Formula & Symmetry & Theory & Result \\
\hline
GaCu2AgSe4 & I-42m & DFT (PBEsol) & density of states within about 0.2 eV of the Fermi level 0.633 states/eV per atom \\
CoPt3Ni3 & Imm2 & r2SCAN-L & density of states within about 0.2 eV of the Fermi level 1.078 states/eV per atom; spin polarisation near the Fermi level -64.81 %; largest spin moment on one atom 1.928 μB \\
SnCo2 & P63/mmc & DFT (PBEsol) & density of states within about 0.2 eV of the Fermi level 1.606 states/eV per atom; spin polarisation near the Fermi level -57.53 %; largest spin moment on one atom 0.886 μB \\
PtNiCu2Al6 & P3m1 & revTPSS & density of states within about 0.2 eV of the Fermi level 0.196 states/eV per atom \\